Simulation summary

LaB2 [P6/mmm] by DFT (r2SCAN) → formation energy -0.26 eV/atom
PdWF8 [Cmcm] by r2SCAN+U+rVV10 → formation energy -2.28 eV/atom
SrP3 [C2/m] by hybrid DFT (HSE06) → formation energy -0.73 eV/atom
Cs8Co2S5I3 [Cm] by r2SCAN+rVV10 → formation energy -1.24 eV/atom
TlSbP2S6 [P21] by HSEsol → formation energy -0.36 eV/atom
Pb3Te2Se [Imm2] by DFT (r2SCAN) → formation energy -0.54 eV/atom
KNaPdC2 [P21/m] by DFT (r2SCAN) → formation energy -0.04 eV/atom
Cs2TeSe4 [Cmcm] by r2SCAN+rVV10 → formation energy -0.78 eV/atom
ordered W0.75Mo0.25C [P-6m2] by DFT-PBE → formation energy -0.14 eV/atom
NaCoAsO4 [R-3] by DFT (r2SCAN) → formation energy -1.53 eV/atom
Ca4Y2Th2Te11 [P-3m1] by r2SCAN+rVV10 → formation energy -1.66 eV/atom
Nb3MnP4 [P-3m1] by DFT (r2SCAN) → formation energy -0.94 eV/atom
Ta6SnSb [Pm-3] by DFT-PBE → formation energy -0.07 eV/atom
W5B4 [P-4m2] by DFT (r2SCAN) → formation energy -0.33 eV/atom
PaU2Se3S3 [P-62m] by DFT (r2SCAN) → formation energy -1.78 eV/atom
AuHg3As2Cl [R-3m] by r2SCAN+rVV10 → formation energy -0.14 eV/atom